Computed values

## orthorhombic Y$_2$RhIrAl intermetallic (Imm2, no. 44)
DFT-r2SCAN results
DOS at E$_F$: 0.49 per eV per atom

## orthorhombic BiRhTe (bismuth rhodium telluride) (Pmn2$_1$, no. 31)
DFT-r2SCAN results
K$_0$: 99 GPa

## tetragonal FeUGeN (P4/nmm, no. 129)
DFT-r2SCAN results
U local moment: 1.20 Bohr magnetons
Fe local moment: 2.75 Bohr magnetons
Ge local moment: -0.12 Bohr magnetons
N local moment: -0.12 Bohr magnetons

## Rb2CuHgBr5 (Cmc21)
r²SCAN+rVV10 results
energy above the ground-state hull: 21 meV atom⁻¹
E$_{coh}$: 2.69 eV/atom
D$_{calc}$: 4.90 g/cc
formation energy per atom including spin-orbit coupling: -1.139 eV/atom

## monoclinic Ac$_2$N$_2$Se (C2/c, no. 15)
DFT-r2SCAN results
mean Bader atomic volume of actinium: 23.9 Å3
mean Bader atomic volume of nitrogen: 14.1 Å3
mean Bader atomic volume of selenium: 34.6 Å3

## tetragonal Sc$_5$BS$_4$ (I4/m, no. 87)
DFT-r2SCAN results
S quadrupolar coupling magnitude: 2.15 MHz
position of the highest-frequency peak in the sulfur NQR spectrum: 1.11 MHz

## monoclinic CsTlCoBr$_4$ (cesium thallium cobalt bromide) (P2$_1$/m, no. 11)
r²SCAN+U+rVV10 results
CBM effective mass: 44.00 m_0

## monoclinic K$_2$Ca$_2$NpO$_6$ (potassium calcium neptunium oxide) (C2/m, no. 12)
r²SCAN shifted to the HSE06 gap results
refractive index n for 589 nm light polarised normal to (001): 1.73
refractive index for 589 nm light polarised parallel to the a-axis: 1.82
n$_b$(589 nm): 1.84

## rhombohedral cesium trichlorogermanate
r²SCAN+rVV10 results
effective mass of holes in the a–b plane: 0.26 m_0
m$_h$* (∥ c): 0.24 m_0

## hexagonal SmPtSn intermetallic (P-62m, no. 189)
DFT-r2SCAN results
mean ε2 over 800–2500 nm (interband only, no Drude term): 18

## orthorhombic CmClF$_2$ (Cmcm, no. 63)
r²SCAN shifted to the HSE06 gap results
static refractive index n(0): 1.76
clamped-ion dielectric permittivity ε(∞): 3.10
real part of the complex refractive index at 589 nm: 1.78
static electronic birefringence: 0.098
Δn at 589 nm: 0.105
Abbe number: 63

## monoclinic IrAu$_2$Sn$_4$ intermetallic (C2/m, no. 12)
DFT-r2SCAN results
average QTAIM charge of Ir: -1.08 e
average QTAIM charge of Au: -0.81 e
average QTAIM charge of Sn: 0.67 e

## monoclinic Cs$_2$Pb$_3$Br$_8$ (cesium lead bromide) (C2/m, no. 12)
DFT-HSE06 results
calculated smallest valence-to-conduction band separation at the same k-point: 3.91 eV
calculated band gap in the presence of spin-orbit coupling: 3.40 eV
calculated minimum direct band gap with spin-orbit coupling: 3.40 eV

## cubic Fr$_2$TlGaF$_6$ (francium thallium gallium fluoride) (Fm-3m, no. 225)
DFT-r2SCAN results
minimum gallium–fluorine bond distance d$_{min}$: 1.91 Å
minimum thallium–fluorine bond distance d$_{min}$: 2.71 Å
minimum francium–fluorine bond distance d$_{min}$: 3.29 Å

## tetragonal BaAuIn$_2$Ga intermetallic (I4mm, no. 107)
DFT-r2SCAN results
free-carrier plasma frequency: 5.32 eV
rms electron group velocity at E$_F$: 8.71 ×10⁵ m/s
ρλ: 15.5 ×10⁻¹⁶ Ω m²
minimum unscreened plasma frequency: 4.88 eV
ħω_p (max): 5.52 eV
resistivity × MFP along the best axis: 13.9 ×10⁻¹⁶ Ω m²

## CuPt-ordered InAs$_{0.5}$P$_{0.5}$ (R3m, no. 160)
r²SCAN+rVV10 results
stiffness coefficient c$_{11}$: 114 GPa
stiffness coefficient c$_{12}$: 44.3 GPa
stiffness coefficient c$_{13}$: 37.2 GPa
stiffness coefficient c$_{33}$: 121 GPa
stiffness coefficient c$_{44}$: 27.2 GPa
stiffness coefficient c$_{14}$: -10.3 GPa

## rhombohedral CsBiS$_2$O$_8$ (R-3, no. 148)
DFT-r2SCAN results
calculated minimum direct band gap with spin-orbit coupling: 3.82 eV

## tetragonal Ti$_5$TaSn$_2$ intermetallic (I4/mmm, no. 139)
DFT-r2SCAN results
Ta local moment: -0.15 Bohr magnetons

## monoclinic BiLa$_6$As$_3$Te$_2$ (C2/m, no. 12)
r²SCAN+rVV10 results
stiffness coefficient c$_{11}$: 148 GPa
stiffness coefficient c$_{12}$: 21.4 GPa
stiffness coefficient c$_{13}$: 26.6 GPa
stiffness coefficient c$_{22}$: 112 GPa
stiffness coefficient c$_{23}$: 61.9 GPa
stiffness coefficient c$_{33}$: 106 GPa

## YRhZn (Pnma)
DFT-r2SCAN results
unscreened Drude ħω_p: 3.93 eV
minimum unscreened ħω_p over polarizations: 3.03 eV
energy of the lowest-lying plasmon: 12.97 eV
−ε′/ε″ (633 nm): 0.09
opaque-surface solar absorptance α$_{sol}$: 40 %
light transmittance τ$_v$ of a 10 nm layer: 22 %

## RbPbTaS4 (P21/m)
r²SCAN+rVV10 results
rubidium 4p occupation number per atom: 6.0
mean energy of the filled rubidium 4p states measured from the valence band edge: -9.85 eV
lead 6s occupation number per atom: 2.0
mean energy of the filled lead 6s states measured from the valence band edge: -6.46 eV
lead 6p occupation number per atom: 1.4
tantalum 5d occupation number per atom: 3.6

## RhIr2Cu (C2/m)
DFT-r2SCAN results
rhodium 4d occupation number per atom: 8.2
mean energy of the filled rhodium 4d states measured from the Fermi level: -3.01 eV
iridium 5d occupation number per atom: 7.9
mean energy of the filled iridium 5d states measured from the Fermi level: -3.58 eV
copper 3d occupation number per atom: 9.7
mean energy of the filled copper 3d states measured from the Fermi level: -2.81 eV

## monoclinic C$_{10}$H$_{10}$N$_2$NiS$_8$ (P2$_1$/c, no. 14)
r²SCAN+rVV10 results
cell volume per atom: 13.1 A^3/atom

## tetragonal Ti$_2$SrAs$_2$O (P4/mmm, no. 123)
DFT-r2SCAN results
ρλ product along the least favorable axis: 118 ×10⁻¹⁶ Ω m²

## tetragonal Ti$_4$PdPt intermetallic (P4/mmm, no. 123)
DFT-r2SCAN results
free-carrier plasma frequency: 4.74 eV
rms electron group velocity at E$_F$: 5.05 ×10⁵ m/s
ρλ: 11.3 ×10⁻¹⁶ Ω m²
minimum unscreened plasma frequency: 3.63 eV
ħω_p (max): 5.21 eV
resistivity × MFP along the best axis: 9.54 ×10⁻¹⁶ Ω m²

## orthorhombic RuScSi
DFT-r2SCAN results
minimum ruthenium–silicon bond distance d$_{min}$: 2.42 Å
minimum scandium–ruthenium bond distance d$_{min}$: 2.81 Å

## cubic Ca$_3$MgGa intermetallic (Pm-3m, no. 221)
DFT-r2SCAN results
Ga quadrupolar coupling magnitude: 35.9 MHz
position of the highest-frequency peak in the gallium NQR spectrum: 18.0 MHz

## tetragonal SrAu$_2$Al$_2$ intermetallic (I4/mmm, no. 139)
DFT-r2SCAN results
unscreened Drude ħω_p: 5.90 eV
minimum unscreened ħω_p over polarizations: 4.61 eV
energy of the lowest-lying plasmon: 9.09 eV
−ε′/ε″ (633 nm): 0.57
opaque-surface solar absorptance α$_{sol}$: 32 %
light transmittance τ$_v$ of a 10 nm layer: 25 %

## monoclinic CH$_7$N$_9$ (P2$_1$/c, no. 14)
r²SCAN+rVV10 results
energy above the ground-state hull: 202 meV atom⁻¹
E$_{coh}$: 3.98 eV/atom
D$_{calc}$: 1.56 g/cc

## rhombohedral Rb$_2$PaI$_6$O$_{18}$ (R-3, no. 148)
DFT-r2SCAN results
average QTAIM charge of Rb: 0.91 e
average QTAIM charge of Pa: 2.78 e
average QTAIM charge of I: 2.70 e
average QTAIM charge of O: -1.15 e

## monoclinic K$_2$PdN$_4$O$_{12}$ (P2$_1$/c, no. 14)
DFT-r2SCAN results
electron effective mass along [100]: 35 m_0

## trigonal CuAsTeO$_6$ (P-31c, no. 163)
r²SCAN+U results
interband absorption onset energy: 0.79 eV
opaque-surface solar absorptance α$_{sol}$: 85 %
light transmittance τ$_v$ of a 10 nm layer: 81 %
hyperbolic spectral bandwidth Δ(ħω): 0.00 eV
mean ε2 over 800–2500 nm (interband only, no Drude term): 1.3